DFT results

At the r²SCAN+rVV10 level, an inhibitor layer of pyridine (bound by pyridine → C5H4N* + ½ H2) on clean Cu(111) surface (1.48 nm² cell, 0.7 molecules per nm²) shows a work function of 4.07 eV. At the rev-vdW-DF2 level, layer of B adatoms on the (110) surface of Mo (1.12 nm² cell) (remark: lies above a mixture of thinner and denser layers in rev-vdW-DF2) shows a work function (16.9 per nm²) of 5.41 eV and a mean Bader charge per adsorbate (16.9 per nm²) of -0.30 e. At the r²SCAN+rVV10 level, a full inhibitor layer of (dimethylamino)dimethyl(3,3,3-trifluoropropyl)silane (bound by SiMe2(C2H4CF3)(NMe2) → SiC7H15NF3* + ½ H2) on clean Ru(0001) surface (1.57 nm² cell, 1.9 molecules per nm²) shows a work function of 3.65 eV.